DFT results

Q: What does PBEsol give for tetragonal CdZnHg<sub>2</sub>Te<sub>4</sub> (P-42m) (+3% strain applied along the [001] axis)?
A: The average volume per atom is 33.0 Å^3/atom.